low-cristobalite aluminum phosphate by r2SCAN => maximum polar-mode LO frequency ω$_{LO}$ 1259 1/cm